* ordered AgTa0.5Nb0.5O3 [R3, No. 146]: RPBE energy of formation -1.87 eV per atom
* ordered BaZr0.5Ti0.5O3 [Fm-3m, No. 225]: PW91 (remark: doubtful: it includes the strain energy of another functional's geometry) energy relative to the Pmm2 structure -6.43 meV/atom
* NaBiSSe [R3m, No. 160]: revPBE+D3(BJ) mean electron mass 0.21 electron masses
* AlB2N2P [P-6m2, No. 187]: PBE0 calculated band gap 0.97 eV
* InAl2N3 [Cm, No. 8], -1.6% (100) biaxial strain: DFT (PBE) lattice constant a 12.18 Å, lattice constant b 3.202 Å, lattice constant c 7.621 Å, density 4.854 g/cm³, mean distance to the nearest neighbour 1.931 Å, shortest distance from Al to its first shell of neighbours 1.857 Å
* Ba3ZrHf2O9 [P4/mmm, No. 123], uniaxial [001] strain of +1.5%: HSE06@PBE calculated smallest direct gap 5.411 eV
* TiSiC2 [P3m1, No. 156]: PET-MAD-S 1.6 (machine-learned potential) energy of formation -0.28 eV per atom
* InAl2AsSb2 [I-4m2, No. 119]: DFT-LDA volume 28.0 Å³ per atom
* PtRhAl4 [P4/mmm, No. 123], uniaxial [100] strain of +4.5%: DFT (PBEsol) density of states within about 0.2 eV of the Fermi level 0.414 states/eV per atom, uniaxial stress, positive in tension 9.200 GPa
* ordered W0.5Mo0.5O3 [Fm-3m, No. 225]: PET-OMat-S (machine-learned potential) bulk modulus 205 GPa
* GaAl4P5 [Imm2], -1% uniaxial strain along [010]: DFT (PBE) calculated smallest direct gap 1.698 eV
* ThCr2B6 [Immm, No. 71]: SevenNet-l3i5 (machine-learned potential) energy of formation -0.63 eV per atom
* SrBiNO2 [I4/mcm, No. 140]: DFT (PBE) calculated band gap 0.00 eV
* RbLi2FeO3 [Cmcm, No. 63]: PBE+U lattice constant a 8.856 Å, lattice constant b 6.755 Å, lattice constant c 6.140 Å
* cubic double perovskite ScPb2SbO6: HSE06 hybrid DFT calculated band gap 4.05 eV
* Cu4Al3 [C2/m, No. 12], -2% (001) biaxial strain: PET-OMat-S (machine-learned potential) volume 13.0 Å³ per atom